compound	space group	case	functional	V/N [Å3/atom]
TaPCl	Cm, monoclinic	+2% biaxial strain in the (001) plane	r2SCAN+D3(BJ)	19.3
ScLaMgO4	Aem2, orthorhombic	-	DFT-r2SCAN	12.6